Simulation summary

[DFT-r2SCAN] HfVO4 (space group P21/c), (001) surface, 5.1 Å film: electron affinity = 4.09 eV
[DFT-PBE] F6 Li1 Rh1 (space group R-3), Mo at the Rh position, 1-in-4 replacement (remark: doubtful): ΔE_sub = -7.42 eV
[DFT-PBEsol] Ca2 N2 Zn1 (space group I4/mmm), (100) surface, thickness t = 8.9 Å: vacuum work function = 3.34 eV
[DFT-PBEsol] Re1 S1 Te1 (space group F-43m), (001) surface, thickness t = 10.0 Å: surface energy per unit area = 0.65 J m-2